Relaxed structures from a DFT study of Zn2SnO4 (P4122) with Cl on 1.56% of the O sites (7.7×10²⁰ cm⁻³); periodic array of neutral dopants, site beside 3 Zn and 1 Sn, at the undoped r2SCAN lattice

They can include metastable forms, forms that only their symmetry keeps from distorting, and reference structures, such as a clean host or a free molecule. Many lattices were held, and may come from another functional.

A doped cell (1 Cl, 63 O, 16 Sn and 32 Zn atoms), relaxed in r2SCAN on the undoped crystal's lattice:
112
Lattice="6.133 6.133 8.6148 6.133 -6.133 -8.6148 -6.133 6.133 -8.6148" pbc="T T T"
Zn 1.555 1.559 -13.985
O 1.582 -0.06 -12.842
O 2.966 -1.614 -10.855
Cl -0.221 1.472 -10.872
O 0.093 4.563 -10.806
Zn 1.583 -0.115 -10.721
O 2.913 1.575 -10.671
Sn 1.572 3.179 -10.727
Zn 4.604 -1.562 -9.686
Zn -1.557 4.565 -9.694
Zn 4.624 4.598 -9.657
O 1.583 0.056 -8.666
O 1.558 2.898 -8.689
O 4.583 0.05 -8.556
Sn 3.098 1.428 -8.586
O 4.559 -3.208 -8.55
O -1.556 2.91 -8.524
O 4.561 2.933 -8.529
Zn 0.055 1.336 -8.417
Zn -4.576 4.577 -7.54
Zn 1.546 4.587 -7.526
O 6.071 -4.554 -6.501
Sn 4.703 -3.041 -6.499
O 3.216 1.572 -6.528
O 6.084 1.561 -6.52
Sn -1.44 3.071 -6.453
Sn 4.722 3.068 -6.454
Zn -1.393 6.131 -6.469
Zn 4.762 6.125 -6.49
O 3.203 -1.55 -6.396
O 6.088 -1.559 -6.392
Zn 4.772 0.004 -6.444
O -0.061 1.565 -6.445
O 3.192 4.52 -6.401
O -2.928 4.559 -6.389
O -0.063 4.569 -6.401
O 6.087 4.573 -6.393
Zn 1.578 1.557 -5.358
Zn 7.693 1.557 -5.387
Zn 1.517 7.692 -5.421
O 4.514 -2.909 -4.435
O 4.58 -0.068 -4.351
O -1.577 3.209 -4.387
O 4.562 3.198 -4.387
O 4.516 6.032 -4.441
O -1.57 6.075 -4.366
Sn 3.051 -1.41 -4.318
Zn 6.14 -1.394 -4.295
Sn 3.036 4.649 -4.334
Sn -3.064 4.688 -4.327
Zn -0.008 4.764 -4.306
Zn 6.131 4.772 -4.287
O 1.58 6.085 -4.264
O 7.74 -2.916 -4.186
O 1.554 -0.054 -4.245
O 7.696 -0.056 -4.249
O 1.551 3.195 -4.219
O 7.709 3.202 -4.229
Zn 3.987 7.679 -3.632
Zn -1.553 7.694 -3.254
Zn -1.548 1.566 -3.223
Zn 4.566 1.553 -3.231
O 2.935 4.556 -2.251
O 2.931 -1.592 -2.242
O 9.138 -1.512 -2.231
Zn 7.506 0.034 -2.168
Sn 7.56 3.042 -2.165
O 0.064 4.575 -2.215
O 6.223 4.571 -2.202
Zn 1.352 6.135 -2.152
Zn 1.389 0.014 -2.15
O 0.058 1.572 -2.089
O 2.923 1.573 -2.073
O 6.176 1.56 -2.099
O 9.059 1.567 -2.074
Sn 1.434 3.071 -2.141
O 0.022 7.71 -2.09
O 2.83 7.694 -2.081
Sn 1.391 9.219 -2.142
Zn 4.584 4.576 -1.084
O 7.697 0.049 -0.062
O 1.562 0.057 -0.055
O 1.575 2.929 -0.074
O 7.706 2.921 -0.09
O 1.573 6.19 -0.055
O 1.58 9.061 -0.078
O 4.566 0.049 0.049
Zn 0.012 1.388 0.009
Sn 3.067 1.428 0.001
Zn 6.124 1.371 -0.008
Sn 9.195 1.429 -0.001
Zn 0.015 7.506 0.006
Sn 3.076 7.563 -0.003
O 10.709 0.071 0.072
O 4.554 2.927 0.075
O 4.582 6.189 0.075
Zn 7.689 4.547 1.086
Zn 1.559 4.579 1.074
O 3.2 1.578 2.075
O 6.059 1.56 2.081
O 9.332 1.594 2.073
Sn 4.694 3.069 2.144
O 3.207 7.708 2.072
O 3.204 4.562 2.23
O 6.073 4.57 2.207
Zn 4.725 6.127 2.169
O 4.56 3.216 4.22
O 4.577 6.093 4.246
Sn 3.081 4.728 4.29
Zn 6.129 4.76 4.299
O 7.719 3.19 4.391
O 6.187 4.598 6.397
